{"compound": "melt-quenched amorphous InGaZnO₄ (quench rate 270 K/ps)", "system": "O atom (bonded to 1 In and 2 Ga; 3.21 Å from the defect) at an O vacancy (charge +2; the missing O was bonded to 1 In, 1 Ga and 2 Zn; nearest metals In at 2.4 Å, Zn at 2.4 Å, Ga at 2.6 Å, Zn at 3.0 Å and Zn at 3.2 Å)", "method": "DFT-r2SCAN", "remark": "not checked against measurements; a learned potential made the glass; without the cell's charged background, about 0.2 eV higher per unit of positive charge; with the core hole its sign may differ", "O 1s BE shift (initial state only) vs. mean O BE of the defect-free film [eV]": 0.18, "initial-state ΔBE(O 1s) vs. the same atom without the defect [eV]": -0.11}